Simulation summary

formula & space group & case & method & remark & result \\
\hline
TlYbO2 & R-3m & - & GGA-PBEsol & - & wavenumber of the lowest-lying optical phonon at the Brillouin zone centre (negative if imaginary) 25.90 cm⁻¹ \\
InCoMn2N & P4/mmm & -2% biaxial strain in the (001) plane & r2SCAN meta-GGA & doubtful: the result may owe much to the strain of another method's geometry & D(E) averaged from about 0.2 eV below to about 0.2 eV above E_F 0.492 states/eV per atom; degree of spin polarisation around E_F -27.24 %; maximum atom-resolved spin moment 2.113 μ_B \\
Al4NiY2Ge2 & I4/mmm & -3.6% biaxial strain in the (110) plane & PBEsol+DMFT & - & max. long-lived d moment (PM state) 0.014 μ_B; max. instantaneous d moment 0.948 μ_B; quasiparticle mass enhancement factor m*/m_b 1.012 \\
IrNdSb & I41md & - & MS-B86bl & - & D(E) averaged from about 0.2 eV below to about 0.2 eV above E_F 0.541 states/eV per atom; degree of spin polarisation around E_F 21.93 %; maximum atom-resolved spin moment 2.792 μ_B \\
Cd2Hg2S3Te & P4mm & - & r2SCAN meta-GGA & - & D(E) averaged from about 0.2 eV below to about 0.2 eV above E_F 0.145 states/eV per atom \\
AgCu7 & P2/m & - & EAM (force field) & - & cell volume per atom 13 A^3/atom \\
Sn2Ni2Pd7Sb & P-3m1 & at 12 GPa & LAK & - & D(E) averaged from about 0.4 eV below to about 0.4 eV above E_F 0.436 states/eV per atom \\
Ti2YAs3 & I4/mmm & - & MS-B86bl & - & D(E) averaged from about 0.2 eV below to about 0.2 eV above E_F 0.736 states/eV per atom \\
FeYB & P4/nmm & +1% biaxial strain in the (001) plane & r2SCAN+rVV10 & doubtful: it relaxed to a cell whose proportions differ from the given one's by over 8% & net spin moment 0.5 Bohr magnetons per atom \\
Al4GaP2As3 & R3m & +3.6% shear strain between [11-20] and [0001] & r2SCAN meta-GGA & - & electron band mass 0.35 m₀ \\
C4S6 & P21/c & -2% biaxial strain in the (010) plane & HSE06+D3 & - & calculated VBM–CBM gap 2.5 eV \\
NiCoCl6 & P-31m & +3% uniaxial strain along [0001], other dimensions held & rev-vdW-DF2 & - & avg. NN distance r_NN 2.252 Å; minimum distance from Co to its nearest neighbors 2.244 Å; longest Co–X distance (X = first-shell neighbor) 2.244 Å \\
NiRuMo2Si2 & F-43m & - & r2SCAN meta-GGA & - & heat of formation -0.1 eV/atom \\
Sr2MnO3 & C2/c & +1% biaxial strain in the (001) plane & r2SCAN meta-GGA & not the ground state & electron band mass 0.40 m₀ \\
In2Cu2BiSb & P-4m2 & - & HSE06 hybrid DFT & - & calculated VBM–CBM gap 0.0 eV \\
Zr4PSe5 & C2/m & +0.8% biaxial strain in the (001) plane & r2SCAN meta-GGA & - & longest Se–X distance (X = first-shell neighbor) 2.802 Å; out-of-plane strain normal to (001) -0.471 % \\
MnHgMg2Te4 & P3m1 & - & SevenNet-0 (machine-learned potential) & not the ground state; without LO-TO splitting & highest optical phonon frequency at Γ 246 cm⁻¹ \\
YSc2Ga2N5 & R3m & - & r2SCAN meta-GGA & - & mass density 5.731 g/cm3; avg. NN distance r_NN 2.218 Å; lattice parameter a 3.196 Å; unit-cell edge length c 38.15 Å; avg. NN distance at the Ga site (6 neighbors) 2.187 Å \\
Al7As4Sb3 & R3 & - & GGA-PBEsol & - & incompressibility 63 GPa \\
Cu3CS4 & I-42m & - & PET-OMat-S (machine-learned potential) & without LO-TO splitting & highest optical phonon frequency at Γ 592 cm⁻¹ \\
Zn3PbSe3Te & Imm2 & on the lattice of CdZn3Se3Te & r2SCAN meta-GGA & doubtful: the gap is so narrow that the bands may be inverted & electron band mass 0.39 m₀ \\
Zn2Pd4Sc3 & C2/m & - & vdW-DF & - & D(E) averaged from about 0.2 eV below to about 0.2 eV above E_F 0.565 states/eV per atom \\
Zn3Cu2SnO6 & P31m & - & DFT-LDA & doubtful: it includes the strain energy of another functional's geometry & heat of formation -1.3 eV/atom \\
MgZnSe2 & Cm & Pm order & r2SCAN meta-GGA & - & cell volume per atom 24 A^3/atom \\
magnesium orthotitanate & Imma & - & GW (G₀W₀@PBEsol) & - & calculated E_g (direct) 6.479 eV \\
Se3S2 & Cc & - & HSE06+D3(BJ) & - & electron band mass 0.75 m₀ \\
VAu3 & Pm-3m & - & PBEsol+DMFT & - & max. long-lived d moment (PM state) 3.334 μ_B; max. instantaneous d moment 3.487 μ_B \\
FeY2C2 & C2/m & -1.5% biaxial strain in the (001) plane & PBEsol+DMFT & - & max. long-lived d moment (PM state) 0.571 μ_B; max. instantaneous d moment 1.808 μ_B; quasiparticle mass enhancement factor m*/m_b 1.644 \\
CH7P7O4 & Pc & +2% biaxial strain in the (100) plane, other dimensions held & HSE06+D3 & - & avg. NN distance r_NN 1.482 Å; minimum distance from P to its nearest neighbors 1.407 Å; longest P–X distance (X = first-shell neighbor) 2.270 Å \\
InCuCa2O3S & P4/nmm & on the lattice of Sr2CuInO3S & HSE06 hybrid DFT & - & calculated VBM–CBM gap 1.3 eV \\
Zn3NaAgO4 & Cm & - & GGA-PBEsol & - & cell volume per atom 13 A^3/atom \\
Ag6Ni & I4/mmm & - & HSE06 hybrid DFT & - & cell volume per atom 17 A^3/atom \\